Simulation summary

Crystal & Symmetry & Theory & Peak electromechanical coupling k² of the shear thickness mode [%] & Largest effective transverse piezoelectric coefficient of a clamped film [C/m²] & Highest piezoelectric harvester figure of merit [GPa] \\
\hline
Ge₇Si₉ & Pm, No. 6 & r2SCAN & 0.0 & 0.00 & 0 \\
Sr₄OBr₆ & P6₃mc, No. 186 & r2SCAN+rVV10 and r2SCAN & 0.6 & 0.11 & 0.19 \\